At the r²SCAN level, a neutral Cu-on-Al antisite (8-fold site) in Co3CuAl4 (space group P4/mmm) (32-atom cell, from the pure elements) shows a formation enthalpy of 1.81 eV.

At the r²SCAN level, the point defect V_Sr⁰ in SrSnS2F (space group P4/nmm) (40 atoms per supercell, pure elements as reference) (remark: doubtful) shows a formation enthalpy of 8.58 eV.

According to r2SCAN+D3(BJ), the point defect Sn_Ge⁰ (site 7 of 9) in Sn5Ge9Si2 (space group Cm) (48 atoms per supercell, pure elements as reference) has a formation enthalpy of -0.02 eV.

At the LDA level, the point defect V_Se⁰ (site 1 of 4) in In3Se2S (space group P3m1) (48 atoms per supercell, pure elements as reference) (remark: doubtful: it includes the strain energy of another functional's geometry) shows a formation enthalpy of 2.45 eV.

At the MACE-MPA-0 (machine-learned potential) level, a neutral Pd vacancy (site 3 of 3) in Fe4PtPd3 (space group Pmma) (32-atom cell, from the pure elements) shows a formation enthalpy of 1.75 eV.

At the GGA-PBEsol level, the point defect Al_Co⁰ (next to 4 Al, 4 Co and 4 Ni) in RhCo6Ni2Al3 (space group Fmmm) (36 atoms per supercell, pure elements as reference) (remark: doubtful: it relaxed to a cell whose proportions differ from the given one's by over 8%) shows a formation enthalpy of -0.68 eV.

At the GGA-PBEsol level, the point defect Ca_i⁰ in Cs2CaH4 (space group I4/mmm) (35 atoms per supercell, pure elements as reference) shows a formation enthalpy of 2.17 eV.

According to MACE-MPA-0 (machine-learned potential), the point defect V_Sc⁰ (15-fold site) in Sc3PtC (space group Imma) (30 atoms per supercell, pure elements as reference) has a formation enthalpy of 3.43 eV.

At the GGA-PBEsol level, the point defect Hg_Cd⁰ in CdHg3S2Te2 (space group R3m) (32 atoms per supercell, pure elements as reference) shows a formation enthalpy of 0.47 eV.

At the HSE level, the point defect V_La⁰ (next to 3 As, 1 S and 2 Te) in La4As2TeS (space group Imma) (32 atoms per supercell, pure elements as reference) (remark: doubtful: it includes the strain energy of another functional's geometry) shows a formation enthalpy of 3.25 eV.

At the PET-OMat-S+D3(BJ) (machine-learned potential) level, the point defect H_i⁰ in Han purple (BaCuSi2O6) (space group I4/mmm) (40 atoms per supercell, pure elements as reference) shows a formation enthalpy of 1.65 eV.

At the HSE level, the point defect Cu_i⁰ in Cd6SSe2Te3 (space group Pmm2) (24 atoms per supercell, pure elements as reference) (remark: doubtful: it includes the strain energy of another functional's geometry) shows a formation enthalpy of 1.79 eV.

According to GGA-PBEsol, the point defect Cr_Zn⁰ in Zn2CrAl3O8 (space group R-3m) (28 atoms per supercell, pure elements as reference) has a formation enthalpy of 1.71 eV.

According to HSE, the point defect V_Pd⁰ (next to 6 Pd and 6 Pt) in Pt2Pd5 (space group C2/m) (Pd-rich limit, 28-atom supercell) (remark: doubtful: it includes the strain energy of another functional's geometry) has a formation enthalpy of 1.11 eV.

According to LDA, the point defect As_Al⁰ (site 2 of 4) in Al3P2As (space group P-4m2) (48 atoms per supercell, pure elements as reference) (remark: doubtful: it includes the strain energy of another functional's geometry) has a formation enthalpy of 2.56 eV.

At the vdW-DF-cx level, the point defect Zn_Pt⁰ in IrPt2Zn (space group Cmmm) (32 atoms per supercell, pure elements as reference) (remark: doubtful: it includes the strain energy of another functional's geometry) shows a formation enthalpy of 0.05 eV.

According to HSE, the point defect V_Pd⁰ in CaPd2Sn (space group P63/mmc) (32 atoms per supercell, pure elements as reference) (remark: doubtful: it includes the strain energy of another functional's geometry) has a formation enthalpy of 1.38 eV.

At the r²SCAN level, the point defect H_i⁰ in BaSbAs2 (space group C2/m) (32 atoms per supercell, pure elements as reference) shows a formation enthalpy of 0.97 eV.

According to PET-OMAD-S (machine-learned potential), the point defect Sb_Hf⁰ in HfZrCSb (space group P63mc) (32 atoms per supercell, pure elements as reference) has a formation enthalpy of 4.71 eV.

At the r2SCAN+SOC level, a neutral In vacancy (site 6 of 6) in In9Ga2Sn (space group Pmmm) (24-atom cell, from the pure elements) (remark: doubtful: it includes the strain energy of another functional's geometry) shows a formation enthalpy of 0.02 eV.

At the r²SCAN level, the point defect V_Hf⁰ in Sc3Hf3MnBi2 (space group P-62m) (27 atoms per supercell, pure elements as reference) (remark: doubtful: it includes the strain energy of another functional's geometry) shows a formation enthalpy of 1.88 eV.

At the GGA-PBEsol level, the point defect V_Al⁰ in HfTi4Al2C3 (space group R-3m) (40 atoms per supercell, pure elements as reference) shows a formation enthalpy of 2.90 eV.

At the r²SCAN level, the point defect Zn_i⁰ in Ba4Zn4N (space group I4/mmm) (36 atoms per supercell, pure elements as reference) shows a formation enthalpy of 0.46 eV.

According to HSE, neutral antisite vanadium on the Mo sublattice (site 2 of 3) in TaVMo6 (space group P4/mmm) (32 atoms per supercell, pure elements as reference) (remark: doubtful: it includes the strain energy of another functional's geometry) has a formation enthalpy of -0.10 eV.

At the MACE-MPA-0 (machine-learned potential) level, a neutral Al vacancy (site 3 of 3) in IrRh4Al5 (space group P4/mmm) (40-atom cell, from the pure elements) shows a formation enthalpy of 2.76 eV.

According to mBEEF, the point defect Te_Sn⁰ (next to 5 S and 1 Te) in Sn2Pt2S7Te (space group Cm) (24 atoms per supercell, pure elements as reference) (remark: doubtful: it includes the strain energy of another functional's geometry) has a formation enthalpy of 1.85 eV.

At the r²SCAN level, the point defect In_Mg⁰ in SrMg4In8 (space group C2/m) (26 atoms per supercell, pure elements as reference) shows a formation enthalpy of 0.45 eV.

At the r²SCAN level, the point defect B_i⁰ in Ti3NbRu4 (space group P4/mmm) (32 atoms per supercell, pure elements as reference) (remark: doubtful) shows a formation enthalpy of 0.61 eV.

According to GGA-PBEsol, the point defect Li_i⁰ in LaY3O6 (space group R3) (30 atoms per supercell, pure elements as reference) has a formation enthalpy of 1.59 eV.

According to GGA-PBEsol, the point defect V_Ru⁰ in RuNi6Cu (space group P4/mmm) (32 atoms per supercell, pure elements as reference) has a formation enthalpy of 1.29 eV.

According to SOGGA, the point defect Ti_Ru⁰ in Ti3RuPd4 (space group P4/mmm) (32 atoms per supercell, pure elements as reference) (remark: doubtful: it includes the strain energy of another functional's geometry) has a formation enthalpy of 1.14 eV.

At the r2SCAN+rVV10 level, the point defect Li_i⁰ in Tl2SnO3 (space group Pnma) (48 atoms per supercell, pure elements as reference) shows a formation enthalpy of -0.51 eV.